Calculations on Bi₂SbSe₃ [P3m1, trigonal] with PBE+D3(BJ) yield a volume of 28.4 Å^3/atom. Calculations on YInF₆ [P4/mmm, tetragonal] (-0.75% biaxial strain in the (110) plane) with PET-MAD-S 1.6 (machine-learned potential) yield a volume of 19.0 Å^3/atom.